Calculations on IrF$_6$* → IrF$_5$* + F* on Al/Ir-terminated IrAl(110) with rev-vdW-DF2 (remark: the surface itself rearranges; it probably has a faster way to split) yield an Ir-F bond length in the transition state (breaking bond) of 2.45 Å, an abs(ν$_{imag}$) at the TS, rigid slab of 98 1/cm, a net atomic Bader charges summed over the adsorbate in the transition state of -2.56 e and an E$_{ZPE}$(TS) − E$_{ZPE}$(IS) of -0.01 eV. Calculations on the reaction IrF6* + Zn* → IrF5* + ZnF* on Ir(111) with rev-vdW-DF2 yield an Ir-F bond length in the transition state (breaking bond) of 2.21 Å, a F···Zn distance in the TS geometry (bond making) of 2.90 Å, an abs(ν$_{imag}$) at the TS, rigid slab of 39 1/cm, a net atomic Bader charges summed over the adsorbate in the transition state of -0.91 e and an E$_{ZPE}$(TS) − E$_{ZPE}$(IS) of -0.01 eV.